Calculated properties

formula & symmetry & case & theory & remark & result \\
\hline
Σ11 (7 7 10)/(1 1 14)[1-10] asymmetric tilt grain boundary in bcc Mo & - & - & LAK + Landauer transport & the same calculation in r2SCAN missed its lab check & RA product 1.06 fΩ m²; electron reflection coefficient R (mean), (7 7 10) side incidence 54.7 %; electron reflection coefficient R (mean), (1 1 14) side incidence 56.1 %; Landauer G/A 0.5246 ×10¹⁵ S/m² \\
NbIr & Pmma & r2SCAN structure, axes b < c < a & r2SCAN & - & ⟨vF⟩ 5.37 ×10⁵ m/s \\
a-In–Ga–Zn–O with cation ratio In:Ga:Zn = 1:1:4 & - & O atom (bonded to 1 In and 2 Zn; 2.98 Å from the defect) at interstitial H (charge +1; as a hydroxyl; nearest metals Zn at 2.5 Å, Zn at 2.5 Å, Zn at 2.6 Å, Zn at 2.7 Å and Ga at 3.2 Å) & LAK on r2SCAN geometries & such values missed their lab check; a learned potential made the glass & nuclear quadrupole coupling constant C_Q of ¹⁷O -2.99 MHz \\
gas-phase dissociative electron attachment e⁻ + SbCl2(SMe) → SbCl2 + SMe⁻ & - & - & CCSD(T)//ωB97X-D3(BJ) & not checked against measurements & thermochemical onset at 0 K 0.73 eV \\
180-degree domain wall lying in the (100) plane of tetragonal KNbO3 & - & at -1% biaxial strain across the polar axis & r2SCAN+rVV10 & not checked against measurements & DW energy 16.9 mJ/m²; polarisation change across the domain wall 90.5 μC/cm²; lattice expansion perpendicular to the wall plane 1 pm; largest Bloch-like polar displacement in the wall 0.000 Å \\
the reaction Al(N(CH3)2)F2* → Al(N(CH3)2)F* + F* on Al-terminated γ-TiAl(110) & - & - & rev-vdW-DF2 & this method missed its lab check & activation barrier relative to the adsorbed reactant 0.66 eV; TS energy vs. gas-phase reactant -1.86 eV \\
gaseous RhBr2⁺ & - & triplet, cation of: rhodium dibromide & ωB97X-D3(BJ) & a ground state's spin is unsure & center-to-ligand Rh-Br separation 2.236 Å; Br–Rh–Br angle 92 degrees \\
reaction AlH2(acac)* → AlH(acac)* + H* on Al/Ir-terminated IrAl(110) & - & acac: acetylacetonate & harmonic transition-state theory on rev-vdW-DF2 & this method missed its lab check on barriers & log10 of the reactive sticking coefficient at 300 °C 0.0 \\
p(2×2) asymmetric-dimer reconstruction of clean Si(100) & - & C atom (bonded to 3 H and C) of intact adsorbed BuSH, coverage 0.85 per nm² & r2SCAN+rVV10 & - & d_C-H 1.09 Å; bond length d(C-C) 1.52 Å; height above the topmost non-hydrogen atom of the adsorbate-free surface 2.1 Å \\
amorphous In-Ga oxide (In:Ga = 2:1) & - & Ga atom (bonded to 4 O; 3.48 Å from the defect) at interstitial H (charge -1; as H on metal; nearest metals In at 1.8 Å, In at 2.2 Å, Ga at 2.3 Å, In at 2.6 Å and Ga at 3.5 Å) & r2SCAN & not checked against measurements; a learned potential made the glass; usually not the lowest form at this charge; without the cell's charged background, about 0.2 eV higher per unit of positive charge; with the core hole its sign may differ & initial-state Ga 1s core-level shift (CLS) from the mean Ga binding energy in the defect-free film 0.15 eV; Ga 1s binding energy shift without final-state effects, relative to the same atom in the absence of the defect -0.13 eV \\
gallium monoarsenide & - & O(As), charge 0, spin 1/2, about C3v symmetry & HSE06 & this charge is never the stable one & spin population summed over all As atoms 0.31 electrons; spin population summed over all Ga atoms 0.60 electrons; spin population summed over all O atoms 0.09 electrons \\
gaseous C2H4 & - & name: ethylene & binary-encounter-Bethe (BEB) theory on Hartree-Fock orbitals with an ωB97M-V threshold & not checked against measurements & electron-impact TICS at 100 eV 4.99 Å²; electron-impact TICS at 200 eV 3.93 Å²; electron-impact TICS at 500 eV 2.29 Å²; electron-impact TICS at 1000 eV 1.39 Å² \\
gas-phase silylation Ru(EtCp)(dmpd) + SiH4 → Ru(EtCp)(SiH3) + Hdmpd & - & Hdmpd: 2,4-dimethyl-1,3-pentadiene, dmpd: 2,4-dimethylpentadienyl & PBE0-D3(BJ)//ωB97X-D3(BJ) & not checked against measurements & ΔH_rxn at 298 K 210.0 kJ mol⁻¹ \\
AuAl & P21/m & random distribution of gold vacancies, 6.0 per 100 lattice sites, or 12% of the Au sites, atoms at rest, averaged over directions & r2SCAN + Kubo-Greenwood on PBEsol geometries & not checked against measurements; the perfect host distorts too; a cell changed shape, which a film might not allow & residual resistivity ρ0 40.2 micro-ohm cm; residual electrical resistivity normalized by defect concentration 6.7 μΩ cm per % of sites \\
Zr at the coincidence-site interface joining Mo(001) to TiN(001) & - & one solute atom per 0.79 nm², matched at 8:9 surface cells, rotated by 45°, TiN strained by -0.7% and -0.7% & r2SCAN & this method missed its lab check; an idealized interface, with no sites tried inside the TiN & free-surface minus interface segregation energy per solute atom (Rice-Wang, negative = embrittling), with the solute on the Mo fracture surface 0.18 eV; change in ideal work of separation per area, solute remaining on the Mo surface 0.04 J/m2 \\
gas-phase ion-pair formation e⁻ + SiMeF → SiF⁺ + CH3⁻ + e⁻ & - & - & r2SCAN-D4//ωB97X-D3(BJ) & not checked against measurements & thermochemical onset at 0 K 10.69 eV \\
gas-phase reaction BH2(OH) → BH(OH) + H & - & - & PBE0-D3(BJ) & not checked against measurements & bond dissociation enthalpy, ΔH_298 416.9 kJ mol⁻¹; ΔS of reaction at T = 298 K and p = 1 bar 116 J/(mol K) \\
vacancy-compensated Pb-doped Hf0.5Zr0.5O2 in the antipolar Pbca structure, 9.38% Pb on cation sites, 4.69% V_O on O sites & - & stress-free, one quasi-random Zr15Hf14Pb3O61 cell & LDA & not checked against measurements & energy referenced to the polar Pca21 structure -11.9 meV per formula unit \\
reaction HCl* → Cl* + H* on Si-terminated ZrSi2(021) (axes c < a < b) & - & - & harmonic transition-state theory on r2SCAN+rVV10//rev-vdW-DF2 & the same calculation in rev-vdW-DF2 missed its lab check on barriers; the saddle is mainly another motion than the bond's breaking & base-10 logarithm of the per-site reverse rate constant in s⁻¹ at 300 °C and unit coverages -5.3; log10 of the reactive sticking coefficient at 300 °C -0.2 \\
oxygen vacancy in amorphous gallium–zinc oxide (Ga:Zn atomic ratio 5:1) & - & 174-atom sample no. 4 & HSE06 + transition-state theory with r2SCAN prefactors & a learned potential made the glass; not checked against measurements & log₁₀ D_eff (cm² s⁻¹) at 100 °C, accounting for trapping in charge state 0, with the Fermi level at the conduction-band minimum -38.0; log₁₀ D_eff (cm² s⁻¹) at 200 °C, accounting for trapping in charge state 0, with the Fermi level at the conduction-band minimum -29.9; log₁₀ D_eff (cm² s⁻¹) at 300 °C, accounting for trapping in charge state 0, with the Fermi level at the conduction-band minimum -24.6; log₁₀ D_eff (cm² s⁻¹) at 400 °C, accounting for trapping in charge state 0, with the Fermi level at the conduction-band minimum -20.9 \\
polar orthorhombic (Pca21) Hf0.5Zr0.5O2 with Ba on 3.12% of the cation sites and compensating vacancies on 1.56% of the O sites & - & (001) film at -1% biaxial strain, one quasi-random Zr16Hf15BaO63 cell & r2SCAN & not checked against measurements & mean strain-clamped static permittivity, electronic plus ionic 23.1; out-of-plane static dielectric constant at fixed strain 25.0; mean electronic dielectric constant 4.86; ε11^S (static, a = long axis) 20.3; clamped static relative permittivity along b 23.8; εc at fixed strain (static, polar axis) 25.0 \\
aluminium nitride & - & Sn(Al), charge -1, no free-carrier scattering, 1e20 defects/cm³ & HSE06 (partly with r2SCAN force constants) + T-matrix and Boltzmann transport & the same calculation in r2SCAN missed its lab check on dopants that give free carriers; the defect's scattering is probably a little low & avg. phonon-defect relaxation rate 1/τ_def (f = 2 THz) 47 ns⁻¹; avg. phonon-defect relaxation rate 1/τ_def (f = 3 THz) 110 ns⁻¹; avg. phonon-defect relaxation rate 1/τ_def (f = 4 THz) 190 ns⁻¹; avg. phonon-defect relaxation rate 1/τ_def (f = 6 THz) 120 ns⁻¹; avg. phonon-defect relaxation rate 1/τ_def (f = 8 THz) 130 ns⁻¹; avg. phonon-defect relaxation rate 1/τ_def (f = 12 THz) 150 ns⁻¹ \\
pentamolybdenum trisilicide & I4/mcm & Mo(Si), site of multiplicity 4 and symmetry 422 & r2SCAN + dilute-defect thermodynamics with r2SCAN vibrations & not checked against measurements & log10 ceq (per lattice site) at 400 °C, stoichiometric composition -16.8; log10 ceq (per lattice site) at 400 °C, Mo-rich by 0.2 at.% -10.5; log10 ceq (per lattice site) at 400 °C, Si-rich by 0.2 at.% -24.1 \\
α-PbO2-type TiO2 with 1 Nd for Ti and 1 Ta for Ti in 8 formula units & - & lowest arrangement found, stress-free, space group P1 & r2SCAN+rVV10 & not checked against measurements; the α-PbO2-type cell is partly reconstructed; the α-PbO2-type cell's phonons weren't tested & average bond length at the Ti sites 1.942 Å; effective number of nearest neighbors around Ti 5.5; average bond length at the Ta sites 2.091 Å; effective number of nearest neighbors around Ta 7.1; average bond length at the Nd sites 2.377 Å; effective number of nearest neighbors around Nd 7.4 \\